Calculated properties

SrNiIrSi2 [I-4m2] by r2SCAN -> zz component of the Ir electric-field-gradient tensor in its principal axis system -8.65 ×10²¹ V/m², quadrupole asymmetry parameter for iridium 0.00, Ir NQCC (absolute value) 171 MHz, highest nuclear quadrupole resonance frequency of iridium 85.4 MHz
wadeite (K₂ZrSi₃O₉), vanadium replacing Zr, Δμ at the growth limit of lowest defect ΔH_f by r2SCAN with HSE06 band edges -> ΔH_f (E_F = E_VBM + E_g/2) 0.28 eV
tetragonal CoIr₃Ga₄ [I4/mmm] by r2SCAN+SOC -> anisotropy constant K 2.00 MJ/m³, magnetocrystalline energy 1.3 meV per magnetic atom
cubic Ba₂Ru₃O₉ [I23] by r2SCAN -> energy above the hull (EAH) 0.0 meV atom⁻¹, electronic DOS g(E_F) 0.12 per eV per atom, unrenormalised electronic heat capacity coefficient 4.1 mJ/(mol K²), crystal density 5.76 g cm⁻³
FeNiPt [Cm] by r2SCAN+SOC -> anisotropy constant K 0.12 MJ/m³, magnetocrystalline energy 0.014 meV per magnetic atom
monoclinic lithium hexatitanate [C2/m] by r2SCAN -> single-axis rms displacement u_rms (Li, 298 K) 0.150 Å, single-axis rms displacement u_rms (Ti, 298 K) 0.067 Å, single-axis rms displacement u_rms (O, 298 K) 0.085 Å
gillespite-type SrCrSi₄O₁₀, temp. 300 K by r2SCAN+U -> intragranular κ_lat along the a axis (grain size 100 nm) 2.1 W m⁻¹ K⁻¹, b-axis lattice thermal conductivity of a single 100 nm grain 2.1 W m⁻¹ K⁻¹, c-axis lattice thermal conductivity of a single 100 nm grain 0.95 W m⁻¹ K⁻¹
trigonal Hf₂(CN₂)N₂ [P-3m1], N self-interstitial, assuming phase equilibrium with the bulk decomposition products by r2SCAN with HSE06 band edges (remark: further charges may be stable) -> charge-state +3 formation energy (E_F at the VB maximum) 1.18 eV
tetragonal MgGa₂SnAs₄ [I-42m], vacant Ga site by HSE06 (remark: further charges may be stable) -> trap level E_t − E_v (+/−) 0.93 eV, trap depth E_c − E_t (+/−) 0.24 eV, trap level E_t − E_v (−/3−) 0.96 eV, trap depth E_c − E_t (−/3−) 0.20 eV
beta-gallium(II) sulfide, mobile holes (h⁺) by r2SCAN+SOC -> Seebeck coefficient α for a doping density of 1e+21/cm³ at 900 K 82 uV/K
hexagonal BaCuAs [P6₃/mmc], mobile holes (h⁺) by r2SCAN+SOC (remark: The undoped crystal's own electrons and holes change the coefficient by 10 μV/K or more up to 10²⁰ per cm³ at 300 K, up to 10²⁰ at 600 K and up to 10²⁰ at 900 K, and the second set's often at heavier doping and lower temperature too. Those values, of which some even have their sign reversed, hang on the overlap, and on giving electrons and holes the same relaxation time. r2SCAN can close a real gap. HSE06 gives these bands a gap of 0.10 eV) -> Seebeck coefficient α for a doping density of 1e+19/cm³ at 600 K 7 uV/K
orthorhombic RbIrO₃ [Cmcm] by r2SCAN -> magnitude of m_s(Ir) with SOC 0.31 μ_B
monoclinic SrSnS₂ [Cm] by r2SCAN+SOC (remark: The undoped crystal's own electrons and holes change the coefficient by 10 μV/K or more up to 10¹⁸ per cm³ at 900 K, and the second set's often at heavier doping and lower temperature too. Those values hang on the gap, and on giving electrons and holes the same relaxation time. r2SCAN usually makes a gap too narrow. HSE06 gives these bands a gap of 0.82 eV) -> Seebeck coefficient α without doping (second most conductive axis, T = 600 K) 0 uV/K
orthorhombic La₂Rh₂AuSi₃ [Amm2] by r2SCAN -> zz component of the Au electric-field-gradient tensor in its principal axis system 48.5 ×10²¹ V/m², quadrupole asymmetry parameter for gold 0.11, Au NQCC (absolute value) 642 MHz, highest nuclear quadrupole resonance frequency of gold 321 MHz
tetragonal La-1111 by r2SCAN shifted to the HSE06 gap -> refractive index in the long-wavelength limit 3.19, high-frequency relative permittivity 10.3, optical constant n at 589 nm 4.17, optical anisotropy Δn in the long-wavelength limit 0.736, birefringence at 589 nm 2.166, direct absorption edge (α = 1 μm⁻¹) 1.32 eV
CaSc2TiO6 [R3], Ti vacancy by HSE06 -> trap level E_t − E_v (0/2−) 1.81 eV, trap depth E_c − E_t (0/2−) 3.40 eV
triclinic TaSe₄Cl₆ [P-1] by HSE06 -> calculated VBM–CBM gap 1.1 eV
monoclinic YScSi₂O₇ [C2] by r2SCAN -> single-axis rms displacement u_rms (Y, 0 K) 0.036 Å, single-axis rms displacement u_rms (Sc, 0 K) 0.040 Å, single-axis rms displacement u_rms (Si, 0 K) 0.040 Å, single-axis rms displacement u_rms (O, 0 K) 0.056 Å
tetragonal SrYAu [P4/nmm] by r2SCAN -> zz component of the Au electric-field-gradient tensor in its principal axis system -11.6 ×10²¹ V/m², quadrupole asymmetry parameter for gold 0.00, Au NQCC (absolute value) 154 MHz, highest nuclear quadrupole resonance frequency of gold 76.8 MHz
orthorhombic Ru₂Ge₃ by HSE06 -> Seebeck coefficient S of the undoped material at 600 K 581 uV/K, Seebeck coefficient S of the undoped material at 900 K 389 uV/K
rhombohedral HfPd₁₂Au₆ [R-3], 197Au Mössbauer spectrum by r2SCAN -> ΔE_Q(Au) -0.19 mm/s, zz component of the Au electric-field-gradient tensor in its principal axis system -1.59 ×10²¹ V/m², quadrupole asymmetry parameter for gold 0.91
orthorhombic Sc₂HfPt₃ [Immm] by r2SCAN -> zz component of the Hf electric-field-gradient tensor in its principal axis system 8.61 ×10²¹ V/m²
tetragonal tricadmium silicate [P4/nmm], Cl replacing O, 2c position, (x, y, z) = (0.25, 0.25, 0.89), growth chemical potentials minimizing the defect's E_form by r2SCAN with HSE06 band edges (remark: further charges may be stable; Its formation energy is below zero at every Fermi level, so either the crystal takes up this defect in bulk, or a competing phase that would limit it isn't listed) -> charge-state 0 formation energy (E_F at the VB maximum) -0.12 eV
tetragonal La₆PdZn [I4/mmm] by r2SCAN -> highest nuclear quadrupole resonance frequency of zinc 2.43 MHz